We ran rev-vdW-DF2//r²SCAN+rVV10 on ZrCp(NMe2)3 adsorbed on dried amorphous SiO2, with strained, exposed Si and 1.4 free OH per nm² (coverage 0.69 × 10¹⁴ cm⁻², molecular state) (remark: the same calculation in r2SCAN+rVV10 missed its lab check; partly dissociated, with a bond stretched by over 18%; one small patch, and a learned potential made the glass; the surface is metastable, as it has a lower form; at best metastable, as a reacted form is lower in r2SCAN+rVV10) and found that its adsorption energy (negative if bound) is -3.11 eV. We ran rev-vdW-DF2//r²SCAN+rVV10 on SiMe4 adsorbed on hydroxylated monoclinic HfO2(-111), with 2.3 terminal OH, 2.3 bridging OH and 2.3 H2O per nm² (coverage 0.76 × 10¹⁴ cm⁻², molecular state) (remark: not checked against measurements) and found that its adsorption energy (negative if bound) is -0.41 eV. When SiF4 on the Mo/Si-terminated (110) surface of tetragonal MoSi2 is calculated with r²SCAN+rVV10//rev-vdW-DF2 (remark: the same calculation in rev-vdW-DF2 missed its lab check), the adsorption energy (negative if bound) is -0.38 eV and the formation energy (against HF(g), SiH4(g) and H2(g)) is -5.91 eV. When PF3 adsorbed on the Ru(0001) surface precovered with 5.7 × 10^14 CO/cm² (in-plane cell area 1.59 nm²) is calculated with optB88-vdW//rev-vdW-DF2 (remark: the same calculation in rev-vdW-DF2 missed its lab check on clean surfaces), the adsorption energy (negative if bound) is -1.66 eV.